{"formula": "ScHf3N4", "sg": "Pm-3m, no. 221", "case": "temperature: 1600", "xc": "PET-MAD, by classical dynamics", "mean linear thermal expansion coefficient from 300 to 1600 K by molecular dynamics with a universal interatomic potential [10⁻⁶/K]": 8.1}
{"formula": "Ti2Ge", "sg": "P-62m, no. 189", "xc": "r²SCAN+rVV10", "modulus of rigidity [GPa]": 83, "E [GPa]": 209}
{"formula": "Ti4TaO8", "sg": "C2/m, no. 12", "xc": "r²SCAN+U+rVV10", "B_0 [GPa]": 92}
{"formula": "Ag5SbS4", "sg": "Cmc21, no. 36", "case": "neutral Ag-site vacancy (V(Ag)), Ag-rich conditions", "xc": "r²SCAN+rVV10", "E_form [eV]": 0.48}